As dangling bond (back-bonds to one As, one Ga and one In) near Al₂O₃ on In₀.₅Ga₀.₅As(001) with an As-terminated surface, 1.3 Å into the In0.5Ga0.5As from interface 1, the upper As-terminated (001) face of In0.5Ga0.5As against Al2O3, total charge -1, reaction: As-H → bare As + H in a nearby bond by DFT (r2SCAN) (remark: one path at one site in one model; the bonds that change differ from those named; an end point may not be fully relaxed; may include a change elsewhere in the stack; more than one step, with one saddle converged; not checked against measurements) => energy of the transition state relative to the neutral passivated site alone and an electron at the conduction edge of In0.5Ga0.5As 1.35 eV